DFT-LDA gives MnNi₂Sb (P6₃/mmc, No. 194) a density of states within about 0.2 eV of the Fermi level of 0.676 states/eV per atom, a spin polarisation near the Fermi level of -10.67 % and a largest spin moment on one atom of 3.377 μB. DFT (PBE) gives LuScMn2O6 (P-3m1) a density of states within about 0.2 eV of the Fermi level of 0.119 states/eV per atom, a spin polarisation near the Fermi level of 37.99 % and a largest spin moment on one atom of 3.880 μB. DFT-LDA gives AlB₃Sb₄ (P6̄m2, No. 187) a density of states within about 0.2 eV of the Fermi level of 0.291 states/eV per atom. DFT (PBEsol) predicts that TaNbN₂ (P6̄m2, No. 187) ((0001) biaxial strain, ε∥ = -3.6%, ε⊥ = 0) has a density of states within about 0.2 eV of the Fermi level of 0.072 states/eV per atom, an energy relative to the unstrained cell of 82.42 meV/atom and a mean in-plane stress, positive in tension of -36.71 GPa. DFT (PBE) predicts that AuIn₄ (C2/m, No. 12) (+1% (100) biaxial strain) has a density of states within about 0.2 eV of the Fermi level of 0.398 states/eV per atom. DFT (PBE) gives Ta3NbRu4 (I4/mmm) (+1.2% uniaxial strain along [001]) a density of states within about 0.2 eV of the Fermi level of 0.862 states/eV per atom and a uniaxial stress, positive in tension of 2.431 GPa. DFT (PBEsol) predicts that Ag₅Ge₂ (R3̄m, No. 166) (+0.5% (101̄0) biaxial strain) has a density of states within about 0.2 eV of the Fermi level of 0.317 states/eV per atom, an energy relative to the unstrained cell of 0.181 meV/atom and a mean in-plane stress, positive in tension of 0.365 GPa. DFT (PBE) predicts that HfVSi2 (Pmn21) has a density of states within about 0.2 eV of the Fermi level of 0.623 states/eV per atom. DFT (PBE) predicts that La₂Cu₂In (P4/mbm, No. 127) has a density of states within about 0.2 eV of the Fermi level of 0.775 states/eV per atom. r2SCAN+rVV10 gives ThOs₂Ge₂ (I4/mmm, No. 139) a density of states within about 0.2 eV of the Fermi level of 0.486 states/eV per atom. DFT-LDA gives Ru₃NiSi₄ (Pm, No. 6) ((100) biaxial strain, ε∥ = -3.6%, ε⊥ = 0) a density of states within about 0.2 eV of the Fermi level of 0.359 states/eV per atom. r2SCAN meta-GGA predicts that a sheet of NbMoTe4 (-0.5% biaxial strain in its plane) has a density of states within about 0.2 eV of the Fermi level of 0.290 states/eV per atom.